Simulation summary

## Ca2PtAl3 (P63/mmc), neutral Al-on-Pt antisite, 36-atom cell
r2SCAN+SOC results
DOS near EF (about ±0.4 eV): 0.322 states/eV per atom

## monoclinic CdGePAs (Cc), (010) facet, 16.5 Å thick film
HSE results
avg. NN distance rNN: 2.414 Å
separation of the film's two opposite outermost atomic planes: 15.53 Å
minimum interatomic distance: 2.303 Å

## rhombohedral Mn4GeS8 (R-3m), neutral germanium self-interstitial (Ge(i)), calculated in a cell of 26 atoms
r2SCAN-L results
DOS near EF (about ±0.4 eV): 0.430 states/eV per atom
spin polarization near EF: 53.30 %
total magnetic moment per cell: 29.95 μB
largest atomic spin magnetic moment: 4.067 μB

## cubic Cr4InAuS8 (F-43m), neutral missing sulfur atom (v(S)) (next to 3 Cr and 1 In), 28-atom cell, μi = μi(pure element)
AM05 results
remark: doubtful: it includes the strain energy of another functional's geometry
energy of formation: 2.58 eV

## rhombohedral AlBiO3 (R3c), chromium substituting for bismuth (Cr(Bi)), substituted fraction x = 1/8
DD-RSH-CAM results
calculated widest DOS gap near the Fermi level EF: 4.628 eV
calculated HOMO-LUMO energy gap ΔEHL: 4.628 eV
total magnetic moment per cell: 3 μB
largest atomic spin magnetic moment: 3.027 μB

## Cs2Sr2PAs (P4mm)
GGA-PBEsol results
calculated widest DOS gap near the Fermi level EF: 1.126 eV
calculated HOMO-LUMO energy gap ΔEHL: 1.126 eV

## triclinic Ga2CdSe2Te2 (P1), lead substituting for gallium (Pb(Ga)) (site 1 of 2), 10% Pb substitution
r2SCAN+rVV10 results
total magnetic moment per cell: 1 μB
largest atomic spin magnetic moment: 0.144 μB

## rhombohedral ordered Mg0.5Cd0.5Se (R-3m), (11-20) facet, 3.9 Å thick film
LAK results
ionization potential: 5.66 eV

## orthorhombic WNb2Si6 (C222)
HSE results
DOS near EF (about ±0.4 eV): 0.219 states/eV per atom
VRH shear modulus G: 168.5 GPa
Young's modulus (Voigt–Reuss–Hill average): 398.3 GPa
polycrystalline Poisson's ratio ν (Hill average): 0.182

## Hf4Zr2VSb2 (Amm2)
WC results
DOS near EF (about ±0.4 eV): 0.804 states/eV per atom

## tetragonal In2Ni9La (P4/mbm), (100) facet, 12.3 Å thick film
AM05 results
DOS near EF (about ±0.2 eV): 1.428 states/eV per atom
spin polarization near EF: -27.50 %
largest atomic spin magnetic moment: 0.234 μB

## rhombohedral BiV5Zr6C2 (R3m), intermediate pair configuration
r²SCAN results
remark: doubtful: the cells may differ in a second way, such as a distortion that only some of them made, so their differences needn't come from the stated change
DOS near EF (about ±0.4 eV): 1.022 states/eV per atom

## tetragonal Ni4ZrP2 (P4_2/mnm), (001) facet, 7.1 Å thick film
LDA results
remark: doubtful: it includes the strain energy of another functional's geometry
surface energy γ: 2.46 J/m^2

## rhombohedral GaZnAsS (R3m), (11-20) facet, 5.9 Å thick film
HSE results
calculated bandgap energy: 1.90 eV

## hexagonal scandium monoselenide (ScSe) (P6_3/mmc), sulfur substituting for selenium (S(Se)) (site 1 of 2), substituted fraction x = 1/16
GGA-PBEsol results
DOS near EF (about ±0.4 eV): 0.451 states/eV per atom

## trigonal Co2Cu2In3Sb3 (P3m1), ruthenium substituting for cobalt (Ru(Co)) (next to 1 Cu, 1 In and 6 Sb), substituted fraction x = 1/6
r2SCAN-L results
remark: doubtful: it includes the strain energy of another functional's geometry
substitution energy E_sub: -0.23 eV

## triclinic RbC2O2 (P-1), nitrogen substituting for carbon (N(C)), substituted fraction x = 1/12
SOGGA11 results
remark: doubtful: it includes the strain energy of another functional's geometry
substitution energy E_sub: 2.34 eV

## tetragonal Ga4ZnAu3La2 (P-4m2), germanium substituting for gallium (Ge(Ga)) (site 1 of 3), substituted fraction x = 1/16
r²SCAN results
substitution energy E_sub: 0.34 eV

## tetragonal RhMo (P4/mmm)
MS0 results
remark: doubtful: it includes the strain energy of another functional's geometry
ΔEf: -0.22 eV per atom

## triclinic Sb6Se4Te5 (P-1), neutral hydrogen in an interstitial position (H(i)), 30-atom cell, μi = μi(pure element)
SevenNet-l3i5+D3(BJ) (machine-learned potential) results
energy of formation: 0.35 eV

## hexagonal AlRuTi6C4 (P-6m2)
r²SCAN results
DOS near EF (about ±0.4 eV): 0.371 states/eV per atom

## monoclinic MoCsO3 (P2_1/m), (001) facet, 14.2 Å thick film
HSE results
calculated bandgap energy: 3.01 eV

## orthorhombic Zn2AgPd6 (Fmmm), (001) facet, 12.0 Å thick film
r²SCAN results
electron work function: 4.91 eV

## Ba2Y2Ge2O (I4/mmm), (100) surface, 4.6 Å film
HISS results
calculated bandgap energy: 0.16 eV

## orthorhombic Fe2RbTe3 (C222_1), cobalt substituting for iron (Co(Fe)), substituted fraction x = 1/8
HSE results
remark: doubtful: it includes the strain energy of another functional's geometry
substitution energy E_sub: -0.49 eV

## Sn3Ge2Si3 (Pmm2), neutral Cu interstitial, 32-atom cell, from the pure elements
HSE results
remark: doubtful: it includes the strain energy of another functional's geometry
energy of formation: 1.46 eV

## Fe7PdB4 (Amm2), far pair
PBEsol+DMFT results
maximum long-time d-shell magnetic moment in the paramagnetic phase: 1.470 μB
largest instantaneous d-shell magnetic moment: 2.194 μB

## Sc2Rh3Ga (P-3m1), (10-10) surface, 3.8 Å film
vdW-DF2 results
remark: doubtful: it includes the strain energy of another functional's geometry
surface energy γ: 1.49 J/m^2

## Ga4Al3As7 (P1), Pb substituting for Al (site 2 of 2), 1 in 6
MACE-MPA-0 (machine-learned potential) results
substitution energy E_sub: 1.68 eV

## tetragonal PtTl2Cl5Br (I4mm), (100) facet, 10.4 Å thick film
r2SCAN+rVV10 results
conduction band minimum below the vacuum level: 5.46 eV

## trigonal chromium sulfide chloride (CrSCl) (P3m1), sheet, 3L
rVV10 results
remark: doubtful
ionization potential: 6.44 eV

## lakargiite (calcium zirconium oxide), ruthenium substituting for zirconium (Ru(Zr)), substituted fraction x = 1/8
r2SCAN+D3(BJ)-ATM results
remark: doubtful: it includes the strain energy of another functional's geometry
substitution energy E_sub: 7.95 eV